DFT results

We ran PET-OMat-S (machine-learned potential) on Al2AsSb (R3m) (at 2 GPa) and found that its B0 is 65 GPa.